According to r2SCAN, Ac2Po3S2 (Cmcm) has an energy of formation of -1.59 eV per atom.

According to Boltzmann equation in PET-MAD, on a structure that the potential relaxed and DFT didn't, TiSn3O8 (Immm) (temperature: 300) has a share of the lattice thermal conductivity that is tunnelling between modes at 300 K by the Boltzmann equation in a learned potential of 2.00 %, a share of the heat-carrying phonons' scattering that is by four-phonon collisions at 300 K by the Boltzmann equation in a learned potential of 4.0 %, a free path beyond which half of the heat is carried at 300 K by the Boltzmann equation in a learned potential of 51.4 nm, a lattice thermal conductivity along a at 300 K by the Boltzmann equation in a learned potential of 16.15 W/(m K), a lattice thermal conductivity along b at 300 K by the Boltzmann equation in a learned potential of 19.92 W/(m K) and a lattice thermal conductivity along c at 300 K by the Boltzmann equation in a learned potential of 27.45 W/(m K).

According to the Bethe-Salpeter equation (on r²SCAN's bands), CsHgSb (I4/mmm, tetragonal) has a binding energy of the lowest singlet exciton by the Bethe-Salpeter equation of 0.615 eV, a separation of the lowest singlet from the first that isn't dark of 615 meV and a height of the lowest singlet exciton above the lowest triplet of 34.7 meV.

According to r²SCAN+rVV10, the (010) face of Pb2SnGeTe4 (Cm, monoclinic) has a surface energy of 0.45 J/m².